| formula | system | method | remark | result |
|---|---|---|---|---|
| OH-terminated monoclinic ZrO₂(1̄11) (4.5 bridging OH nm⁻²) | band of the Si-O stretch of O bonded to Si and two Zr (mixed with the skeletal bend at Si bonded to three C and O; one mode per cell) at the reacting site after the step O-H* + SiMe3(NMe2) → O-SiMe3* + HNMe2, cell covering 1.3 square nanometres | rev-vdW-DF2 | such values missed their lab check in r2SCAN+rVV10; the product may have lower forms | harmonic vibrational wavenumber ν̃ 867 1/cm |
| process e⁻ + TiCl₂(OH)₂ → TiCl₂(OH) + OH⁻ (dissociative attachment, gas phase) | - | r2SCAN-D4//ωB97X-D3(BJ) | not checked against measurements | thermodynamic threshold energy at 0 K 2.98 eV |
| isolated V⁰–Hf⁰ atom pair | zero of energy at infinitely separated atoms, lowest electronic state obtained | scalar-relativistic CCSD(T) | not checked against measurements | interaction energy at a separation of 0.35 Å 6143.8 eV; interaction energy at a separation of 0.4 Å 4174.7 eV; interaction energy at a separation of 0.45 Å 2895.7 eV; interaction energy at a separation of 0.5 Å 2061.3 eV; interaction energy at a separation of 0.6 Å 1114.1 eV; interaction energy at a separation of 0.7 Å 627.8 eV |
| transition state of the gas-phase protolysis Ni(CH2CHCH2)Cp + HI → NiCpI + CH3CHCH2 | reaction path with spin multiplicity 1 | ωB97X-D3(BJ) | - | imaginary-mode wavenumber (magnitude) 923 1/cm; Ni···H separation in the additional bonding contact between the reactants 1.85 Å; Mayer bond order (MBO) of the additional Ni–H bond linking the reactants 0.17; total Hirshfeld charge of the reactant 1 fragment 0.40 e |
| reaction Co(tmeda)Cl2* + H* → Co(tmeda)Cl* + HCl* on Si-terminated CoSi2(111) | tmeda: tetramethylethylenediamine | optB88-vdW//rev-vdW-DF2 | this method puts whole depositions too far uphill | ΔE_rxn (species adsorbed separately) 0.28 eV |
| electron-attachment-induced fragmentation of vapor-phase CHBrI into CHI⁻ and neutral Br | - | CCSD(T)//ωB97X-D3(BJ) | not checked against measurements | thermodynamic threshold energy at 0 K 1.28 eV |
| amorphous In-Ga-Zn-O (In:Ga:Zn = 2:1:1) | In atom (bonded to 5 O and 1 H; to 5 O without the defect; 1.96 Å from the defect) at an O vacancy holding one H (charge +1; as H on metal; the missing O was bonded to 3 In and 1 Ga; nearest metals In at 2.0 Å, Ga at 2.0 Å, In at 2.7 Å, In at 3.3 Å and Ga at 3.6 Å) | r2SCAN meta-GGA | not checked against measurements; a learned potential made the glass; without the cell's charged background, about 0.2 eV higher per unit of positive charge; with the core hole its sign may differ | initial-state In 1s core-level shift (CLS) from the mean In binding energy in the defect-free film 0.45 eV; change in the atom's initial-state In 1s binding energy on introducing the defect 0.32 eV |
| amorphous InGaZnO4 of low density (4.75 g/cm³) | Zn atom (neighbours O at 1.89, 1.91 and 2.20 Å; H at 1.65 Å; nearest metal Ga at 2.96 Å; 1.65 Å from the defect) at an O vacancy holding one H (charge +1; as H on metal; the missing O was bonded to 1 In, 1 Ga and 2 Zn; nearest metals Zn at 1.7 Å, Zn at 1.9 Å, Ga at 2.2 Å, In at 2.5 Å and Zn at 3.1 Å) | r2SCAN meta-GGA | such values missed their lab check; a learned potential made the glass | ⁶⁷Zn quadrupole coupling C_Q (eQV_zz/h) 30.8 MHz; quadrupolar asymmetry 0.70 |
| polar orthorhombic (Pca21) ZrO₂ with Sc on 6.25% of the cation sites and compensating vacancies on 1.56% of the O sites | (001)-oriented film, ε = +2% (biaxial), one Zr₃₀Sc₂O₆₃ special quasirandom structure, monodomain, x1 along the long cell axis, x3 along P referenced to fluorite | r2SCAN meta-GGA | not checked against measurements | elastic stiffness constant C11 213 GPa; elastic stiffness constant C22 345 GPa; elastic stiffness constant C33 346 GPa; elastic stiffness constant C23 105 GPa; elastic stiffness constant C13 60 GPa; elastic stiffness constant C12 59 GPa |
| the reaction CH2CHCHCH2* → CH2CHCCH2* + H* on Ir(111) | - | harmonic transition-state theory on r2SCAN+rVV10//rev-vdW-DF2 | the same calculation in rev-vdW-DF2 missed its lab check on barriers | log10 of the forward rate constant in s⁻¹ at 200 °C 12.0; log10 of the forward rate constant in s⁻¹ at 300 °C 12.2; log10 of the forward rate constant in s⁻¹ at 400 °C 12.3; base-10 logarithm of the per-site reverse rate constant in s⁻¹ at 300 °C and unit coverages 7.2; log10 γ at 300 °C, γ = reaction probability per gas-surface collision 0.0 |
| an isolated pair of neutral Na and Mg atoms | lowest electronic state found, relative to the separate atoms | scalar-relativistic CCSD(T) | not checked against measurements | interaction energy at a separation of 1.4 Å 8.777 eV; interaction energy at a separation of 1.5 Å 6.824 eV; interaction energy at a separation of 1.6 Å 5.445 eV; interaction energy at a separation of 1.8 Å 3.501 eV; interaction energy at a separation of 2 Å 2.203 eV; interaction energy at a separation of 2.2 Å 1.310 eV |
| Pca2_1 HfO₂:(Gd,Ti) with 12.5% Gd and 6.25% Ti on the cation sublattice and 3.12% charge-compensating V_O on the O sublattice | no applied stress, one SQS realization with cell contents Hf₂₆Gd₄Ti₂O₆₂ | r2SCAN meta-GGA | the polar phase is strongly distorted | average clamped static dielectric constant 23.9; ε11^S (static, a = long axis) 20.8; κ along b (static, fixed strain) 25.0; clamped static relative permittivity along the polar axis c 26.0 |
| wurtzite-structure GaN containing 16.7 at.% zinc and 16.7 at.% silicon relative to total cations | (0001) thin film under 0% biaxial strain, one quasirandom Ga₃₂Zn₈Si₈N₄₈ supercell | r2SCAN+rVV10 | - | mass per unit volume 5.740 g/cc; effective frequency of polar phonons polarized perpendicular to c 552 1/cm; effective polar phonon frequency (∥ c) 534 1/cm |
| conversion of the ring species cyclo[C(CH₂CH₃)CH₂CH₂CHCHCH]* to cyclo[C(CH₂CH₃)CH₂CHCHCHCH]* with release of H* onto Ru(0001) | - | rev-vdW-DF2 | not checked against measurements | ΔE_rxn (species adsorbed separately) -0.78 eV |
| clean W(110) surface | bis(cyclopentadienyl)dimethylhafnium adsorbed on a full inhibitor layer of pyridine (bound by pyridine → C5H4N* + ½ H2; 4.7 per nm²), cell footprint 1.48 nm² | transition-state theory on r2SCAN+rVV10 | not checked against measurements; with estimated vibrations | activation energy for molecular desorption from the Arrhenius equation at 250 °C 0.58 eV; base-10 logarithm of the Arrhenius A factor for non-dissociative desorption in s⁻¹ at 250 °C 17.8; common logarithm of k_des in s⁻¹ for the molecularly adsorbed species leaving intact at 150 °C 10.9; common logarithm of k_des in s⁻¹ for the molecularly adsorbed species leaving intact at 250 °C 12.2 |
| dipolar dissociation (DD) channel e⁻ + Hf(SiH₃)Cl₃ → [SiH₃]⁻ + [HfCl₃]⁺ + e⁻ (gas phase) | - | r2SCAN-D4//ωB97X-D3(BJ) | not checked against measurements | thermodynamic threshold energy at 0 K 9.01 eV |
| Sc-alloyed AlN in the layered hexagonal phase (layers held flat, 33.3% Sc on cation sites, ordered in full columns along c) | σ = 0, Al₃₂Sc₁₆N₄₈ supercell | HSE06 on r2SCAN+rVV10 geometries | this method missed its lab check | calculated energy gap (counting any defect levels) 2.57 eV |
| amorphous In-Ga-Zn-O (In:Ga:Zn = 4:2:3) | O atom (bonded to 4 In; 3.95 Å from the defect) at an O vacancy holding one H (charge -1; as H on metal; the missing O was bonded to 1 In, 1 Ga and 2 Zn; nearest metals Ga at 1.7 Å, Zn at 2.1 Å, In at 2.5 Å, Zn at 2.9 Å and Zn at 3.5 Å) | r2SCAN meta-GGA | not checked against measurements; a learned potential made the glass; it may ionize in a larger cell; metals trap two of the electrons, and in HSE06 such forms are almost never as stable as charge +1; without the cell's charged background, about 0.2 eV higher per unit of positive charge; with the core hole its sign may differ | initial-state O 1s core-level shift (CLS) from the mean O binding energy in the defect-free film -0.44 eV; change in the atom's initial-state O 1s binding energy on introducing the defect 0.02 eV |
| clean α-Al₂O₃(0001) | C atom (in C5HF6O2; bonded to 3 F and C; one of 2 alike) of reacted hexafluoroacetylacetone (enol) (split into C5HF6O2 (on Al) and H (on O)), adsorbed at a surface density of 0.73 × 10¹⁴ per cm² | r2SCAN ΔSCF on r2SCAN+rVV10 geometries | not checked against measurements; other products may be lower | initial-state part of the C 1s shift (relative to C bonded to 3 F and C in gaseous Hhfac, 1.32, 1.34, 1.35 and 1.54 Å from its heavy neighbours) 0.18 eV |
| gas-phase reaction HfCpCl3 + cyclo[OSiH2OSiH2] → Hf(OSiH2OSiH2Cl)CpCl2 | second reactant: a molecular model of a siloxane ring of two Si; surface modeled: silica | PBE0-D3(BJ)//ωB97X-D3(BJ) | not checked against measurements | activation enthalpy at 298 K relative to the separated reactants on the singlet surface -40.2 kJ/mol |
| amorphous SiO2 with 4.1 OH per nm² | C atom (in C4H10OSi; bonded to 2 H and 2 C) of the adsorbed product of the step O-H* + O-Si(nPr)(OMe)2* → (O)2Si(nPr)(OMe)* + MeOH (earlier: Si(nPr)(OMe)3 binds at O-H and loses OMe as MeOH), coverage 0.69 per nm² | HSE06 ΔSCF on r2SCAN+rVV10 geometries | not checked against measurements; one small patch, and a learned potential made the glass; the surface is metastable, as it has a lower form; the product may have lower forms | core-level C 1s binding-energy shift (relative to C bonded to 2 H and 2 C in gaseous Si(nPr)(OMe)3) 0.28 eV |
| Al(N(CH₃)₂)2F surface species on the (Al,Ir)-terminated IrAl(110) facet | - | detailed balance with unit sticking on r2SCAN+rVV10//rev-vdW-DF2 | the same calculation in rev-vdW-DF2 missed its lab check on binding energies | log10 of the thermal desorption rate constant k_des in s⁻¹ at 200 °C -13.5; log10 of the thermal desorption rate constant k_des in s⁻¹ at 300 °C -7.7; log10 of the thermal desorption rate constant k_des in s⁻¹ at 400 °C -3.7 |
| amorphous In-Ga-Zn-O (In:Ga:Zn = 10:1:1) | In atom (neighbours O at 2.11, 2.13, 2.14, 2.19 and 2.27 Å; nearest metal In at 3.12 Å; 5.43 Å from the defect) at an O vacancy holding one H (charge 0; as H on metal; the missing O was bonded to 4 In; nearest metals In at 1.9 Å, In at 2.3 Å, Zn at 2.6 Å, In at 2.8 Å and In at 2.9 Å) | HSE06 on r2SCAN geometries | a learned potential made the glass; it may ionize in a larger cell; this form is never the stable one in HSE06 | s-channel spin population in the atom's projector augmented-wave sphere 0.003 electrons; p contribution to the atom's net spin in its projector augmented-wave (PAW) sphere 0.000 electrons; l = 2 spin population in the atom's PAW augmentation sphere 0.000 electrons |
| bare NiAl(110) | intact adsorbed TiBr4, coverage 1.08 per nm² | r2SCAN on r2SCAN+rVV10 geometries | - | work function of the adsorbate-covered surface 4.84 eV |